First-principles data

Formula & Space group & Case & Functional & Remark & Result \\
\hline
HfTe5 & - & sheet & TASK & doubtful & conduction band minimum below the vacuum level 3.93 eV \\
ordered Sn$_{0.125}$Ge$_{0.875}$Se$_{0.375}$Te$_{0.625}$ & Pm & neutral Ge on the Se site (Ge$_{Se}$) (site 1 of 3), 32-atom cell & rSCAN & - & calculated energy separation between the highest filled and lowest empty states 0.000 eV \\
YLuHf$_4$C$_3$N$_3$ & P2/m & - & rMS-RPBEl & doubtful: it includes the strain energy of another functional's geometry & E$_{form}$ -1.27 eV atom⁻¹ \\
CoNiCu$_3$ & R3m & - & r²SCAN+rVV10 & - & density of states N(E) averaged over approximately E$_F$ ± 0.2 eV 0.552 states/eV per atom; spin polarization near E$_F$ -40.84 %; maximum site-projected spin moment 1.927 μB \\
Ag4In & R-3m & (10-11) surface, 5.1 Å film & r²SCAN+D3(BJ) & - & density of states N(E) averaged over approximately E$_F$ ± 0.2 eV 0.299 states/eV per atom \\
KRhSeS & C2/m & - & DFT-PBEsol & - & longitudinal sound speed in the polycrystalline material 4.653 km/s; aggregate shear-wave velocity V$_S$ 2.578 km/s; Θ$_D$ (elastic) 309.6 K \\
Mn$_3$Fe$_2$Co & Cmm2 & - & DFT-r2SCAN & doubtful: it relaxed to a cell whose proportions differ from the given one's by over 8%; without LO-TO splitting & ω$_{max}$(Γ) 269 cm-1 \\
Cu$_3$Sn(10-10) surface & P6$_3$/mmc & 9.5 Å film & MACE-MPA-0 (machine-learned potential) & - & γ$_{surf}$ 0.73 J m⁻² \\
LaAlGe$_2$ & P-3m1 & - & DFT-PBEsol & - & E$_{form}$ -0.59 eV atom⁻¹ \\
ordered In$_{0.25}$Ga$_{0.5}$Al$_{0.25}$Se & P3m1 & neutral vacant Ga site (Va$_{Ga}$) (site 4 of 4), 48-atom cell, from the pure elements & r²SCAN+D3(BJ) & - & E$_{form}$ 2.66 eV \\
Au$_2$Sb(0001) surface & P6$_3$/mmc & 4.3 Å film & TM & - & γ$_{surf}$ 1.39 J m⁻² \\
Sc$_3$Pd$_{12}$Al & P4/mmm & - & DFT-PBEsol & - & density of states N(E) averaged over approximately E$_F$ ± 0.4 eV 0.697 states/eV per atom \\
PtNi$_5$ & P4/mmm & - & mBEEF & doubtful: it includes the strain energy of another functional's geometry & E$_{form}$ -0.02 eV atom⁻¹ \\
hcp Fe & - & Si at a substitutional site (Si$_{Fe}$), 1 in 36 & DFT-r2SCAN & doubtful: it includes the strain energy of another functional's geometry & substitution energy -6.10 eV \\
SrBiF$_5$(110) surface & C2/c & 8.4 Å film & DFT-HSE06 & - & calculated band-gap energy 6.53 eV \\
Au$_2$Ag$_3$(001) surface & C2/m & 4.5 Å film & DFT-HSE06 & - & calculated band-gap energy 0.00 eV \\
ZrPdSi(10-10) surface & P-62m & 17.1 Å film & r²SCAN+SOC & doubtful: it includes the strain energy of another functional's geometry & γ$_{surf}$ 2.34 J m⁻² \\
Ca$_2$Pt$_3$Cu & R-3m & neutral vacant Cu site (Va$_{Cu}$), 24-atom cell, from the pure elements & DFT (LDA) & - & E$_{form}$ 1.43 eV \\
TiVW$_4$N$_6$ & Pm & neutral C interstitial (C$_{i}$), 24-atom cell, from the pure elements & DFT-r2SCAN & doubtful & E$_{form}$ 5.48 eV \\
BaMgAuAg(11-20) surface & R3m & 9.5 Å film & DFT-PBEsol & - & γ$_{surf}$ 0.72 J m⁻² \\
Lu2Ir2O7 & Fd-3m & P substituting for O (next to 4 Lu), 1 in 28 & DFT-PBEsol & - & substitution energy 8.77 eV \\
Cu$_2$ZnIn$_2$S$_5$ & P1 & In-site Tl (Tl$_{In}$) (site 1 of 2), 1 in 8 & DFT (LDA) & doubtful: it includes the strain energy of another functional's geometry & substitution energy 1.11 eV \\
Ti$_2$SiN & R-3m & - & HISS & - & V/N 12.2 A^3/atom \\
Sc$_7$Te & Cmcm & Te-site I (I$_{Te}$), 1 in 4 & DFT-r2SCAN & - & lattice parameter a 3.599 Å; lattice constant b 11.59 Å; lattice parameter c 18.71 Å; average distance from the impurity site to the 11 nearest atoms 3.166 Å; per-atom volume change ΔV/V$_0$ 0.049 % \\
Pd$_6$InBi$_2$(10-10) surface & P-62m & 19.5 Å film & MACE-MPA-0 (machine-learned potential) & - & γ$_{surf}$ 0.87 J m⁻² \\
In4P3As & P3m1 & Si substituting for As (site 1 of 2), 1 in 6 & r²SCAN+D4 & - & calculated widest DOS gap near the Fermi level E$_F$ 0.521 eV; calculated energy separation between the highest filled and lowest empty states 0.000 eV \\
Rb$_2$TaSBr$_5$ & I4mm & - & DFT-r2SCAN & - & m$_e$* 1.34 m_0 \\
Mn$_2$AgAl$_3$ & P4/mmm & - & MS-B86bl & - & net spin moment 0.83 μ_B/atom \\
Sr2ZrTiO6 & C2/m & neutral Ti-on-Sr antisite, 30-atom cell & DFT-r2SCAN & - & total magnetization of the cell 2 μB; maximum site-projected spin moment 0.793 μB \\
ScPt4Al3 & R-3m & (11-20) surface, 10.7 Å film & DFT-PBEsol & - & electron work function 4.68 eV \\
TiTa$_6$W & Pm-3 & W-site Zr (Zr$_{W}$), 1 in 4 & N12 & doubtful: it includes the strain energy of another functional's geometry & substitution energy 0.58 eV \\
Mg$_5$GaSn & P4/mmm & - & DFT-r2SCAN & doubtful & density of states N(E) averaged over approximately E$_F$ ± 0.4 eV 0.245 states/eV per atom \\